Calculated properties

Q: What does SOGGA give for Nb₄Li₃ (space group No. 191)?
A: The computed energy gap is 0.00 eV.

Task: estimate the HSE06 result for Ti₂Ag₃ (space group No. 139).
Answer: computed energy gap 0.00 eV

Task: estimate the r2SCAN0 result for BaFeS₂O₈ (space group No. 164) (+0.75% uniaxial strain along [0001]).
Answer: computed energy gap 5.19 eV

Q: What does PBE0 give for MgZn₄S₄Se (space group No. 44)?
A: The computed energy gap is 3.89 eV.

Task: estimate the HSE06 result for InAl₅P₅Sb (space group No. 8).
Answer: computed energy gap 1.46 eV

Q: What does r2SCAN give for Nb₃MoN₃ (space group No. 71)?
A: The computed energy gap is 0.00 eV.

Q: What does GW (G0W0 from r2SCAN) give for Al₂BAs₃ (space group No. 44) (+0.75% shear strain between [001] and [100])?
A: The computed energy gap is 1.49 eV.

Q: What does PBEsol give for Ga₂SeSTe (space group No. 9) (+1.5% shear strain between [010] and [001])?
A: The computed energy gap is 1.68 eV.

Task: estimate the HSE06 result for Lu₂ScAlO₆ (space group No. 12) (-3% uniaxial strain along [010]).
Answer: computed energy gap 5.47 eV

Task: estimate the HSE06 result for Pt2Al3 (space group P-3m1) (+2% uniaxial strain along [11-20]).
Answer: computed energy gap 0.00 eV

Task: estimate the HSE06 result for AgCd2InSe4 (space group Cm).
Answer: computed energy gap 0.74 eV

Q: What does HSE06+D3(BJ) give for C₂H₇N₃S₂ (space group No. 2) (at 1 GPa)?
A: The computed energy gap is 2.46 eV.